First-principles data

compound	symmetry	system	theory	result	experiment
SnSi4C5	P3m1, #156	uniaxial strain ε = +1.5% along [11-20]	DFT-PBEsol	lattice constant a 3.179 Å; lattice constant c 13.05 Å; density 4.196 g/cm³; mean distance to the nearest neighbour 1.904 Å; shortest distance from C to its first shell of neighbours 1.846 Å; longest distance from C to its first shell of neighbours 2.055 Å	-
GaAlNP	Pmm2, #25	uniaxial strain ε = -1.5% along [100]	DFT-PBEsol	lattice constant a 3.436 Å; lattice constant b 3.530 Å; lattice constant c 4.940 Å; density 3.926 g/cm³; mean distance to the nearest neighbour 2.056 Å; shortest distance from Al to its first shell of neighbours 1.948 Å	-
Pb2SSe	P4/nmm, #129	-	DFT (r2SCAN)	lattice constant a 4.298 Å; lattice constant c 12.18 Å; density 7.758 g/cm³; mean distance to the nearest neighbour 2.992 Å; shortest distance from S to its first shell of neighbours 2.959 Å; longest distance from S to its first shell of neighbours 3.039 Å	-
Li4SrSe2I2	P4/mmm, #123	-	DFT-PBEsol	lattice constant a 4.682 Å; lattice constant c 11.25 Å; density 3.548 g/cm³; mean distance to the nearest neighbour 2.677 Å	-
RuIr3O8	C2/m, #12	-	DFT (r2SCAN)	lattice constant a 9.000 Å; lattice constant b 6.324 Å; lattice constant c 4.501 Å; density 10.45 g/cm³; mean distance to the nearest neighbour 1.960 Å; β of the conventional cell 90.05 °	-
Ca2NiB2O6	P21/c	-	PBE+U	lattice constant a 5.749 Å; lattice constant b 8.388 Å; lattice constant c 6.017 Å; β of the conventional cell 117.7 °	-
Ba2ZrSnO6	P4/mmm	-	DFT-PBE	lattice constant a 5.939 Å; lattice constant c 4.231 Å; density 6.460 g/cm³; mean distance to the nearest neighbour 2.275 Å; shortest distance from Sn to its first shell of neighbours 2.094 Å; longest distance from Sn to its first shell of neighbours 2.115 Å	-
W4SSe7	Cm, #8	uniaxial strain ε = -1.5% along [100]	PBE+D3(BJ)	lattice constant a 25.68 Å; lattice constant b 3.267 Å; lattice constant c 5.655 Å; density 9.454 g/cm³; mean distance to the nearest neighbour 2.502 Å; shortest distance from Se to its first shell of neighbours 2.528 Å	-
Mg2SiO4	I4/mmm, #139	-	DFT-PBE	lattice constant a 3.502 Å; lattice constant c 10.73 Å; density 3.552 g/cm³; mean distance to the nearest neighbour 1.823 Å; shortest distance from Mg to its first shell of neighbours 1.960 Å; longest distance from Mg to its first shell of neighbours 1.960 Å	Mg2SiO4 (forsterite, Pnma): density = 3.2 g/cm³
NiCu	C2/m, #12	-	DFT (LDA)	lattice constant a 8.115 Å; lattice constant b 2.454 Å; lattice constant c 4.260 Å; density 9.719 g/cm³; mean distance to the nearest neighbour 2.417 Å; β of the conventional cell 100.0 °	-
Ti3SiO8	P2/m, #10	under biaxial strain of -3.6% in the (001) plane	DFT-PBEsol	lattice constant a 4.330 Å; lattice constant b 2.769 Å; lattice constant c 9.411 Å; density 4.410 g/cm³; mean distance to the nearest neighbour 1.851 Å; shortest distance from Ti to its first shell of neighbours 1.884 Å	-
CdSnO3	C2/m, #12	under biaxial strain of +2.4% in the (100) plane	DFT-PBEsol	lattice constant a 11.82 Å; lattice constant b 3.335 Å; lattice constant c 7.515 Å; density 6.547 g/cm³; mean distance to the nearest neighbour 2.063 Å; shortest distance from O to its first shell of neighbours 2.012 Å	unstrained CdSnO3 (perovskite type, Pnma): density = 7.615 g/cm³ (X-ray cell volume)
MgGa2GeN4	Pmm2, #25	under biaxial strain of +2% in the (001) plane	DFT-PBEsol	lattice constant a 3.248 Å; lattice constant b 6.614 Å; lattice constant c 4.399 Å; density 5.139 g/cm³; mean distance to the nearest neighbour 1.895 Å; shortest distance from N to its first shell of neighbours 1.842 Å	-
GeSb2S4	I-4m2, #119	pressure: 3 GPa	DFT-PBEsol	lattice constant a 5.346 Å; lattice constant c 10.53 Å; density 4.904 g/cm³; mean distance to the nearest neighbour 2.638 Å; mean distance from the S site to its first shell of neighbours 2.666 Å	-
Hf3BC2	I4/mmm, #139	pressure: 8 GPa	DFT-PBE	lattice constant a 3.291 Å; lattice constant c 13.92 Å; density 12.56 g/cm³; mean distance to the nearest neighbour 2.282 Å; shortest distance from B to its first shell of neighbours 2.327 Å; longest distance from B to its first shell of neighbours 2.362 Å	-
ZrMo2ReS8	P3m1, #156	under biaxial strain of +2.4% in the (0001) plane	PBE+D3(BJ)	lattice constant a 3.340 Å; lattice constant c 23.61 Å; density 5.282 g/cm³; mean distance to the nearest neighbour 2.454 Å; shortest distance from Mo to its first shell of neighbours 2.445 Å; longest distance from Mo to its first shell of neighbours 2.448 Å	-